DFT results

Zr(0001) [P6₃/mmc]/CaP(10-10) [P-62m] junction by r2SCAN+rVV10 -> shortest film–substrate distance 2.64 angstrom, dipole-induced potential shift at the interface 1.90 eV